Calculated properties

TaGeSb(100) slab (space group P4/nmm), slab thickness = 9.3 Å by HISS+SOC → electronic DOS in a window of about ±0.2 eV centered on the Fermi energy 0.365 states/eV per atom